{"formula": "a-HfO2 (6.7 OH/nm²)", "case": "reaction Hf(NMe2)4 → HfC8H24N4(H)* (in which the surface's O-H bond parts, with what it took from the surface in brackets; Hf(NMe2)4 = tetrakis(dimethylamido)hafnium) at a full inhibitor layer of HCOOH (bound by HCOOH + OH* → CHO2* + H2O; 6.7 per nm²), less one molecule per cell,, 1.19 nm² slab cell, gas phase at 10 Pa", "xc": "transition-state theory on HSE06-D3(BJ)//r2SCAN+rVV10", "remark": "not checked against measurements; an unconfirmed saddle; one patch of a glass that a learned potential made; with estimated vibrations", "log10 of the rate constant from the adsorbed state in s⁻¹ at 250 °C": 3.2}
{"formula": "clean (110) surface of tungsten", "case": "reaction HfCp(NMe2)3 → Hf(C5H5)(NMe2)2* + NMe2* (HfCp(NMe2)3 = (cyclopentadienyl)tris(dimethylamido)hafnium) at a full inhibitor layer of (dimethylamino)dimethyl(octyl)silane (bound by SiMe2(nOct)(NMe2) → SiC11H26N* + CH3*; 1.3 per nm²), 1.48 nm² slab cell, gas phase at 10 Pa", "xc": "transition-state theory on rev-vdW-DF2//r2SCAN+rVV10", "remark": "not checked against measurements; an unconfirmed saddle; the inhibitors move aside, over an unknown barrier; with estimated vibrations", "log10 of the rate constant from the adsorbed state in s⁻¹ at 250 °C": -9.1}
{"formula": "a-Al2O3 (7.2 OH/nm²)", "case": "reaction C10H23Si* + H2 → C10H24Si + H* at a full inhibitor layer of (dimethylamino)dimethyl(octyl)silane (bound by SiMe2(nOct)(NMe2) + H* → SiC10H23* + C2H7N; 2.7 per nm²), 1.11 nm² slab cell, gas phase at 10 Pa", "xc": "transition-state theory on optB88-vdW//r2SCAN+rVV10", "remark": "r2SCAN+rVV10 missed its lab check on layers' densities and losses; a lower path may exist; crowded by its periodic images; includes a surface proton's move; one patch of a glass that a learned potential made; other bonds change too; the slab has a lower form; with estimated vibrations", "log10 of the rate constant from the adsorbed state in s⁻¹ at 250 °C": -11.8}
{"formula": "amorphous SiO2 with 4.1 OH per nm²", "case": "reaction Ru(PhEt)(Et-chd) → Ru(PhEt)* + Et-chd (Ru(PhEt)(Et-chd) = (1-ethyl-1,4-cyclohexadiene)(ethylbenzene)ruthenium) at a full inhibitor layer of (dimethylamino)trimethylsilane (bound by SiMe3(NMe2) + H* → SiC3H9* + C2H7N; 2.8 per nm²), less one molecule per cell,, 1.45 nm² cell, gas at 10 Pa", "xc": "transition-state theory on r2SCAN+rVV10", "remark": "not checked against measurements; from a constrained structure, not a true saddle; one patch of a glass that a learned potential made; the constraint may raise the top; the slab has a lower form; the true top may be higher; with estimated vibrations", "log10 of the rate constant from the adsorbed state in s⁻¹ at 250 °C": -13.7}
{"formula": "bare Ru(0001)", "case": "reaction [C8H17S]* + HfCp(NMe2)3 → NMe2* + [C8H17S]Hf(C5H5)(NMe2)2 (HfCp(NMe2)3 = (cyclopentadienyl)tris(dimethylamido)hafnium) at a full inhibitor layer of 1-octanethiol (bound by OctSH → C8H17S* + ½ H2; 5.7 per nm²), 1.57 nm² cell, gas at 10 Pa", "xc": "transition-state theory on rev-vdW-DF2//r2SCAN+rVV10", "remark": "not checked against measurements; from a constrained structure, not a true saddle; with estimated vibrations", "log10 of the rate constant from the adsorbed state in s⁻¹ at 250 °C": -90.3}
{"formula": "bare Cu(111)", "case": "reaction Ru(tmm)(CO)3 → Ru(tmm)(CO)2* + CO* (Ru(tmm)(CO)3 = tricarbonyl(trimethylenemethane)ruthenium) at a full inhibitor layer of benzotriazole (bound by benzotriazole → C6H4N3* + ½ H2; 4.7 per nm²), less one molecule per cell,, 1.48 nm² cell, gas at 10 Pa", "xc": "transition-state theory on optB88-vdW//r2SCAN+rVV10", "remark": "not checked against measurements; the inhibitors move aside, over an unknown barrier; with estimated vibrations", "log10 of the rate constant from the adsorbed state in s⁻¹ at 250 °C": -11.0}